Ga2FeN3 (Pmn21) by Meep, on r2SCAN with the gap of HSE06 => WGP extinction ratio at λ = 193 nm 26.1 dB, TM transmittance of the wire grid at 193 nm 33 %
NiSe2O5 (Pbcn), temperature: 300 by Boltzmann equation in PET-OMat, on a structure that the potential relaxed and DFT didn't => direction-averaged lattice thermal conductivity at room temperature from the phonon BTE with a machine-learning interatomic potential 2.57 W m-1 K-1, κL along the highest-κL direction (BTE, MLIP, 300 K) 2.86 W m-1 K-1, lattice thermal conductivity along the least conductive direction at room temperature (BTE, machine-learned potential) 2.27 W m-1 K-1, anisotropy factor κ_lat(max)/κ_lat(min) at room temperature from the BTE with MLIP force constants 1.26, isotropic average of κl at room temperature in the absence of isotopic disorder (MLFF-based Boltzmann transport calculation) 2.59 W m-1 K-1, average fractional linewidth Γ/ω at room temperature from the phonon BTE with an ML potential 2.55 %
Ge5Si (C2221) by r2SCANh => theoretical min. direct gap 1.26 eV, theoretical band-gap energy (incl. SOC) 1.21 eV, crystallographic density Dx 5.34 g/cm³, energy above the convex hull of competing phases 193 meV atom⁻¹
In2PdNiTi2Li2 (P-4m2) by r2SCAN meta-GGA => magnetization M 0.00 μB per atom